First-principles data

CrMnAs2 [Pmn21, No. 31] was studied in DFT-PBEsol, where its magnetic moment equals 0.75 μB per atom.